With r2SCAN meta-GGA, we obtain for CaIn4 (C2/m) a V/N of 27.6 Å³/atom. Calculations on CaPuO4 (R-3m) with r2SCAN+U yield a V/N of 12.6 Å³/atom. With r2SCAN meta-GGA, we obtain for Y2Rh3Cu (R-3m) a V/N of 17.2 Å³/atom. Calculations on Sr2AgIn3Al4 (P-4m2) with r2SCAN meta-GGA yield a V/N of 24.2 Å³/atom. Calculations on MnV5I12 (C2/m) with r2SCAN+U+rVV10 yield a V/N of 32.9 Å³/atom. Calculations on Cu5Au2Ge (I4/mmm) with r2SCAN meta-GGA yield a V/N of 13.5 Å³/atom. Calculations on La4N2Te2Se (C2/m) with r2SCAN+rVV10 yield a V/N of 27.3 Å³/atom. With r2SCAN meta-GGA, we obtain for Zr2Ni9Al (P4/mmm) a V/N of 12.2 Å³/atom.